First-principles data

gallium arsenide [F4̄3m], germanium on the gallium sublattice at the As-core 30° Shockley partial dislocation, Burgers vector 1/6⟨112⟩, line along ⟨110⟩, glide plane (111), core structure: glide set, with its core atoms paired along the line, one defect per 16.0 Å of line
functional: r²SCAN
remark: not checked against measurements; includes the potential of a charged line, which depends on the cell
+1/-1 charge-state transition energy at the dislocation core, referenced to the bulk valence band edge: 0.42 eV

AlN [P63mc], In on Al's site at the perfect basal screw dislocation, Burgers vector 1/3⟨11-20⟩, line along ⟨11-20⟩, core structure: shuffle set, in the middle of a six-membered ring, one defect per 12.4 Å of line
functional: r²SCAN
remark: not checked against measurements
0/-2 charge-state transition energy at the dislocation core, referenced to the bulk valence band edge: 4.12 eV

gallium phosphide [F4̄3m], substitutional Ni on the Ga site at the P core of the Lomer edge dislocation, Burgers vector 1/2⟨110⟩, line along ⟨110⟩, glide plane (001), core structure: 5/7 ring, one defect per 15.4 Å of line
functional: r²SCAN
remark: not checked against measurements; the crystal between the cell's cores is strongly sheared
charge transition level ε(0/-1) in the bulk, relative to the VBM: 0.47 eV
charge transition level ε(-1/-2) in the bulk, relative to the VBM: 1.31 eV

silicon carbide [P6₃mc], substitutional Cu on the Si site at the C core of the vacancy Frank partial, 4H polytype, Burgers vector 1/4[0001], line along ⟨11-20⟩, fault plane (0001), lowest core structure found, one defect per 12.3 Å of line
functional: HSE06 on r2SCAN geometries
remark: not checked against measurements
charge transition level ε(-1/-2) in the bulk, relative to the VBM: 1.87 eV
charge transition level ε(-2/-3) in the bulk, relative to the VBM: 2.77 eV

silicon [Fd3̄m], Si-site Mg at a full 60° dislocation, Burgers vector 1/2⟨110⟩, line along ⟨110⟩, glide plane (111), core structure: glide set, with a 5/7 ring and its core atoms paired along the line, one defect per 15.4 Å of line
functional: r²SCAN
remark: not checked against measurements
charge transition level ε(+1/0) in the bulk, relative to the VBM: 0.08 eV
charge transition level ε(0/-1) in the bulk, relative to the VBM: 0.28 eV
charge transition level ε(-1/-2) in the bulk, relative to the VBM: 0.60 eV

zinc oxide [P6₃mc], Zn-site Na at an a-type TED, Burgers vector 1/3⟨11-20⟩, line along [0001], glide plane (1-100), core structure: 8 ring, one defect per 10.4 Å of line
functional: r²SCAN
remark: not checked against measurements
0/-1 charge-state transition energy at the dislocation core, referenced to the bulk valence band edge: 0.34 eV